First-principles data

r2SCAN+rVV10 run on Cs5I4Br in P4/mmm finished: formation energy from the elements = -1.85 eV per atom
GGA-PBE run on trigonal Lu2Hf2S3 in No. 164, nonmagnetic calculation finished: formation energy from the elements = -1.36 eV per atom
HSE06+D3 run on monoclinic Cs2WO2F4 in No. 8 finished: formation energy from the elements = -2.76 eV per atom
r²SCAN run on Co2BeGe2 in P-4c2 finished: formation energy from the elements = 0.03 eV per atom